DFT results

r2SCAN predicts that Zn incorporated on the Al sublattice (site 1 of 5) in monoclinic Ga$_2$Al$_5$As$_5$Sb$_2$ (space group Cm) (sublattice concentration 1/15) (remark: doubtful) has a substitution energy of 0.62 eV.